## Cd3Mg2Se5 (space group R3m, #160)
HSE06 results
computed direct band gap: 1.938 eV

## Co2NiAl (space group P4/mmm, #123)
r²SCAN+SOC results
electronic DOS in a window of about ±0.2 eV centered on the Fermi energy: 0.648 states/eV per atom
maximum atom-resolved spin moment: 1.655 Bohr magnetons
largest single-atom μ_orb (magnitude): 0.067 Bohr magnetons

## CaZnOTe (space group P63mc, #186)
MS0 results
atomic volume: 21.6 Å^3/atom

## SrNi (space group P63/mmc)
HSE06 results
computed energy band gap: 0.00 eV